Computed values

La3PTe2 (space group C2/m, No. 12); r2SCAN+rVV10; ρλ along the worst axis 33.4 ×10⁻¹⁶ Ω m²